First-principles data

[r2SCAN+D3(BJ)] As4S3Te3 (C2/m): formation energy from the elements = 0.0 eV per atom
[LAK] Pb2SnTiO6 (R3m) (remark: doubtful: it includes the strain energy of another functional's geometry): formation energy from the elements = -2.2 eV per atom
[r2SCAN+rVV10] Sn2Si3Ge5 (#160) (remark: doubtful: it includes the strain energy of another functional's geometry): formation energy from the elements = 0.1 eV per atom
[DFT-LDA] Mg4GeSiO8 (#156) (remark: doubtful: it includes the strain energy of another functional's geometry): formation energy from the elements = -2.9 eV per atom
[PET-OMAD-S (machine-learned potential)] Cd3BiSb (#67): formation energy from the elements = 0.2 eV per atom
[r²SCAN] TiSiC2 (#156) (remark: doubtful: it includes the strain energy of another functional's geometry): formation energy from the elements = -0.3 eV per atom
[r²SCAN] TiSiO4 (#5) (remark: doubtful: it includes the strain energy of another functional's geometry): formation energy from the elements = -3.1 eV per atom
[GGA-PBE] shandite-type Ni3In2S2: formation energy from the elements = -0.4 eV per atom
[GGA-PBEsol] Ba2ScNbO6 (P4/mmm): formation energy from the elements = -3.2 eV per atom
[GGA-PBE] ZnB4Pb (Pmmm) (remark: doubtful: it includes the strain energy of another functional's geometry): formation energy from the elements = 0.6 eV per atom
[GGA-PBE] C7Si5 (#156): formation energy from the elements = 0.4 eV per atom
[GGA-PBEsol] SrCa6Si (#123): formation energy from the elements = 0.0 eV per atom
[WC] In4GaSb5 (R3m) (remark: doubtful: it includes the strain energy of another functional's geometry): formation energy from the elements = -0.1 eV per atom
[AM05] Pd2Ni2GeSi3 (#6): formation energy from the elements = -0.5 eV per atom
[GGA-PBE] Y2ScAlO6 (P-6m2): formation energy from the elements = -3.4 eV per atom
[PET-OMat-S (machine-learned potential)] CoPtPdNi (#65): formation energy from the elements = 0.0 eV per atom
[r²SCAN] Ti2NbVO8 (#8) (remark: doubtful: it includes the strain energy of another functional's geometry): formation energy from the elements = -3.0 eV per atom
[GGA-PBE] PtCuGa6 (#187) (remark: doubtful: it includes the strain energy of another functional's geometry): formation energy from the elements = -0.1 eV per atom
[DFT-LDA] zinc blende WC (remark: doubtful): formation energy from the elements = 0.5 eV per atom; vs measured: WC (simple hexagonal metal sublattice, P-6m2): formation enthalpy -0.21 eV/atom (298 K)
[DFT-LDA] Y2O2Se (#139): formation energy from the elements = -3.5 eV per atom
[DFT-LDA] ScCo6Ge6 (#191): formation energy from the elements = -0.5 eV per atom
[GGA-PBEsol] TaRu2 (#227): formation energy from the elements = 0.0 eV per atom
[DFT-LDA] V3Co3SnGeSi2 (Pm) (remark: doubtful: it includes the strain energy of another functional's geometry): formation energy from the elements = -0.3 eV per atom
[PET-OMAD-S (machine-learned potential)] GaSn (#194): formation energy from the elements = 0.0 eV per atom